Within r²SCAN, BaPt2P2 (barium platinum phosphide) (space group #139) is found to have an average QTAIM atomic volume of Ba of 24.6 Å³, an average QTAIM atomic volume of Pt of 22.7 Å³ and an average QTAIM atomic volume of P of 17.1 Å³.
Within r²SCAN, the Fe-Co-Ga compound Fe3Co2Ga3 (space group #160) is found to have a N(EF) of 0.52 per eV per atom.
Within r2SCAN+rVV10, the Ba-Sr-Ir-Cu compound BaSrIrCu (space group #160) is found to have a shear modulus of elasticity of 10.7 GPa, a tensile modulus of 28.6 GPa, a Poisson's ratio (μ) of 0.33, a theoretical density of 6.18 g/cc, a bulk modulus B of 24.2 GPa and an A^U of 7.9.
SrZrV2O8 (space group P-3m1) was studied in r²SCAN, where its electron eff. mass (ab plane) equals 1.1 m₀ and its me*[001] equals 4.0 m₀.
RbBrCl (space group #139) was studied in r2SCAN+rVV10, where its mean net atomic charge of Rb from Bader analysis equals 0.86 e, its mean net atomic charge of Br from Bader analysis equals -0.15 e and its mean net atomic charge of Cl from Bader analysis equals -0.71 e.
RuAsP (space group #10) was studied in r²SCAN, where its DOS effective mass md* of the conduction band equals 1.4 m₀, its Nc at 300 K equals 4.2e+19 cm⁻³, its energy separation to the next conduction band equals 0.36 eV, its hole effective mass equals 0.27 m₀, its valence-band density-of-states effective mass equals 0.45 m₀ and its effective DOS Nv (T = 300 K) equals 7.5e+18 cm⁻³.
Cs3Dy2YTe6 (cesium dysprosium yttrium telluride) (space group #12) was studied in r2SCAN+rVV10, where its formation energy per atom equals -1.7 eV/atom.
Within r²SCAN, CrMn2FeN (space group P4/mmm) is found to have a bare intraband plasma frequency ħω_p of 3.57 eV, a minimum unscreened plasma energy over polarizations of 3.31 eV, a first (lowest) plasmon energy of 12.36 eV, an opaque-surface solar absorptance α_sol of 48 %, a daylight transmittance of a 10 nm film of 27 % and a hyperbolic spectral bandwidth Δ(ħω) of 0.00 eV.